Within r2SCAN+rVV10, Sn5O6 (P21/c) is found to have an rms displacement u_rms of Sn along [100] at T = 298 K of 0.102 Å, an rms vibrational amplitude of Sn in the b direction at 298 K of 0.090 Å, a root mean square atomic displacement (Sn, ∥ c, 298 K) of 0.092 Å, an rms displacement u_rms of O along [100] at T = 298 K of 0.117 Å, an rms vibrational amplitude of O in the b direction at 298 K of 0.108 Å and a root mean square atomic displacement (O, ∥ c, 298 K) of 0.096 Å. Within r2SCAN+U, 8H-TaCrBa2O6 is found to have a root mean square atomic displacement (O, ∥ c, 298 K) of 0.078 Å and an rms vibrational amplitude of oxygen in a direction perpendicular to c at 298 K of 0.079 Å. Ba(OH)2·H2O (Pmc21) was studied in r2SCAN+rVV10, where its per cent change in a-axis length for a unit-cell volume change of 1 per cent equals 0.01, its per cent change in b-axis length for a unit-cell volume change of 1 per cent equals 0.35 and its Δc/c0 in percent at a ΔV/V0 of 1% equals 0.64. Within r²SCAN, antifluorite Mg2Si is found to have a dimensionless Fröhlich coupling strength for electrons of 0.256, a conduction-band polaron binding energy of 11 meV, a m*_pol (electron) of 0.27 m_0, a dimensionless Fröhlich hole–phonon coupling constant of 0.353, a hole-polaron binding energy Eb of 16 meV and a polaron-renormalised hole mass of 0.45 m_0. Electrons in the conduction band of GaY3O6 (Cmc21) was studied in r2SCAN + spin-orbit coupling, where its thermoelectric power at 600 K and a carrier density of 1e+18 cm⁻³ equals -492 uV/K, its thermoelectric power at 600 K and a carrier density of 1e+19 cm⁻³ equals -296 uV/K and its thermoelectric power at 600 K and a carrier density of 1e+20 cm⁻³ equals -123 uV/K. MgMnGa4Se8 (P-4) was studied in r2SCAN+rVV10, where its root mean square atomic displacement (Mg, ∥ c, 298 K) equals 0.130 Å, its rms vibrational amplitude of magnesium in a direction perpendicular to c at 298 K equals 0.114 Å, its root mean square atomic displacement (Mn, ∥ c, 298 K) equals 0.130 Å, its rms vibrational amplitude of manganese in a direction perpendicular to c at 298 K equals 0.114 Å, its root mean square atomic displacement (Ga, ∥ c, 298 K) equals 0.105 Å and its rms vibrational amplitude of gallium in a direction perpendicular to c at 298 K equals 0.109 Å. Within r²SCAN, ZnNa2Si2O6 (Fdd2) is found to have a piezoelectric stress coefficient e33 maximized over crystal orientation of 0.76 C m⁻², a maximum d33 over all directions of 8.4 pC/N, a largest piezoelectric shear constant d of 18.9 pC/N, a hydrostatic charge coefficient dh (absolute value) of 5.2 pC/N, a largest longitudinal piezoelectric voltage constant of 147 mV m/N and a maximum piezoelectric coupling k² for the thickness mode of 9.1 %. Within r²SCAN, Al10MgO16 (R3m) is found to have an ε(0) of 8. Within r2SCAN + spin-orbit coupling, electrons in CaCl2-type CaBr2 (Pnnm) is found to have a thermoelectric power at room temperature and a carrier density of 1e+18 cm⁻³ of -477 uV/K, a thermoelectric power at room temperature and a carrier density of 1e+19 cm⁻³ of -283 uV/K, a thermoelectric power at room temperature and a carrier density of 1e+20 cm⁻³ of -116 uV/K and a thermoelectric power at room temperature and a carrier density of 1e+21 cm⁻³ of -65 uV/K. Within r2SCAN+U, FeBi12O20 (I222) is found to have a maximum phonon frequency of 652 cm⁻¹, a highest zone-center longitudinal optical phonon frequency of 641 cm⁻¹, a ⟨ωph⟩ of 263 cm⁻¹, a Debye temperature ΘD based on the mean phonon frequency ⟨ω⟩ of 505 K, a maximum phonon gap of 41 cm⁻¹ and an E_ZPE of 49.0 meV per atom. Ru3Sr6O14 (P3) was studied in HSE, where its optical permittivity ε_opt equals 3.85, its refr. index equals 1.96, its optical anisotropy Δn equals 0.016, its sub-bandgap reflectance equals 0.106 and its electronic polarisability equals 41.5 Å³ per formula unit. Nd3MnGaS7 (P63) was studied in r²SCAN, where its mean atomic volume equals 22 Å3/atom. Bi2TmO4Br (P4/mmm) was studied in r2SCAN + spin-orbit coupling, where its intrinsic σ/τ along the a axis at 900 K equals 0.00025 ×10¹⁸ per Ω m s and its ratio of c-axis electrical conductivity to relaxation time at 900 K without doping equals 0.00016 ×10¹⁸ per Ω m s. Ga2Se2S (Cc) (at 300 K) was studied in r²SCAN, where its lattice contribution to the thermal conductivity equals 6.2 W/(m K), its isotopically pure κph equals 6.3 W/(m K), its lattice thermal conductivity at a grain size of 100 nm equals 3.3 W/(m K), its lattice contribution to the thermal diffusivity equals 4.0 mm²/s, its constant-volume heat capacity equals 1.57 MJ/(m³ K) and its heat-capacity-weighted anharmonic linewidth-to-frequency ratio in percent equals 0.91. Within HSE, CuNb2O6 (C2/m) is found to have an optical permittivity ε_opt of 4.53, a refr. index of 2.13, an optical anisotropy Δn of 0.138, a sub-bandgap reflectance of 0.130 and an electronic polarisability of 14.0 Å³ per formula unit. Within r2SCAN+rVV10, Sr3SbN (P63/mmc) (calculated at 600 K) is found to have a median heat-carrier speed in the least thermally conductive direction of 1.7 km s⁻¹ and a median lifetime of heat-carrying phonons along the direction of lowest thermal conductivity of 4.1 ps. Within r2SCAN+rVV10, BaIn2Te2Se2 (Cccm) is found to have a vibrational free energy at 50 K of 19 meV per atom, a vibrational free energy at 100 K of 11 meV per atom, a vibrational free energy at 200 K of -19 meV per atom, a vibrational free energy at 298 K of -60 meV per atom, a vibrational free energy at 600 K of -232 meV per atom and a vibrational free energy at 1000 K of -519 meV per atom. Within r²SCAN, Sr2NF (R-3m) (at 300 K) is found to have a 100 × F_cubic/F_harmonic at classical thermal displacements of 17, a percentage share of four-phonon interactions in the scattering of heat-conducting phonons of 21 and a percent of lattice heat conduction due to interband phonon tunneling of 10. C2H6KN4O4P (Fdd2) was studied in r2SCAN+rVV10, where its mean atomic volume equals 10 Å3/atom. antiperovskite PbLa3C was studied in PBEsol + spin-orbit coupling, where its ρ(300 K) equals 120 micro-ohm cm. Within r2SCAN+rVV10, Ba2P7I (P21/m) (calculated at 300 K) is found to have a κL along a of 1.4 W/(m K), a lattice thermal conductivity along the b axis of 1.4 W/(m K) and a lattice thermal conductivity along [001] of 1.4 W/(m K). Al2Ca5Sb6 (Pbam) was studied in r²SCAN, where its single-axis r.m.s. amplitude of vibration of Al at 0 K equals 5.6 pm, its single-axis r.m.s. amplitude of vibration of Al at room temperature equals 10.5 pm, its single-axis r.m.s. amplitude of vibration of Ca at 0 K equals 5.5 pm, its single-axis r.m.s. amplitude of vibration of Ca at room temperature equals 10.9 pm, its single-axis r.m.s. amplitude of vibration of Sb at 0 K equals 4.0 pm and its single-axis r.m.s. amplitude of vibration of Sb at room temperature equals 9.9 pm. Within r²SCAN, ScYLa2S6 (P21/c) is found to have a wavenumber of the highest-lying longitudinal polar phonon of 372 cm⁻¹. Ba2CoWO6 (Fm-3m) (at 600 K) was studied in r2SCAN+U, where its frequency ω at which the normalized cumulative κL reaches 50% equals 74 cm⁻¹ and its frequency ω at which the normalized cumulative κL reaches 90% equals 362 cm⁻¹. Ti2Ni2InSb (I-42d) (at 600 K) was studied in r²SCAN, where its median phonon MFP for thermal transport equals 46 nm, its median vg of heat-carrying phonons equals 2.9 km s⁻¹ and its median τ of heat-carrying phonons equals 14 ps. MnY4OSe6 (P63mc) (calculated at 300 K) was studied in r²SCAN, where its median phonon MFP for thermal transport equals 4.5 nm, its median vg of heat-carrying phonons equals 2.1 km s⁻¹ and its median τ of heat-carrying phonons equals 1.6 ps. MoNaRb2F6 (Fm-3m) was studied in r2SCAN+U and HSE06, where its wavenumber of the most intense infrared band equals 473 cm⁻¹, its integrated intensity of the strongest infrared absorption band equals 1171 km/mol, its ΣI_IR equals 1790 km/mol and its wavenumber of the highest-lying longitudinal polar phonon equals 537 cm⁻¹. Hf2N (P-3m1) was studied in r²SCAN, where its density of states at the Fermi level with spin-orbit coupling equals 0.71 per eV per atom and its cohesive energy with SOC equals 6.98 eV/atom. Rb2NaAl3F12 (P21/m) was studied in r²SCAN, where its rms displacement u_rms of Al along [100] at T = 298 K equals 0.089 Å, its rms vibrational amplitude of Al in the b direction at 298 K equals 0.075 Å, its root mean square atomic displacement (Al, ∥ c, 298 K) equals 0.080 Å, its rms displacement u_rms of F along [100] at T = 298 K equals 0.123 Å, its rms vibrational amplitude of F in the b direction at 298 K equals 0.117 Å and its root mean square atomic displacement (F, ∥ c, 298 K) equals 0.117 Å. AlNi2Tm2 (Immm) was studied in r²SCAN, where its average vibrational frequency of the thulium atoms equals 94 cm⁻¹, its average vibrational frequency of the nickel atoms equals 147 cm⁻¹ and its average vibrational frequency of the aluminum atoms equals 265 cm⁻¹. Electrons in the conduction band of HgMg4S5 (R3m) was studied in HSE06 + spin-orbit coupling, where its thermoelectric power at room temperature and a carrier density of 1e+18 cm⁻³ equals -335 uV/K, its thermoelectric power at room temperature and a carrier density of 1e+19 cm⁻³ equals -155 uV/K and its thermoelectric power at room temperature and a carrier density of 1e+20 cm⁻³ equals -40 uV/K. La3Y13O24 (C2) (at 600 K) was studied in r²SCAN, where its frequency ω at which the normalized cumulative κL reaches 50% equals 54 cm⁻¹ and its frequency ω at which the normalized cumulative κL reaches 90% equals 112 cm⁻¹.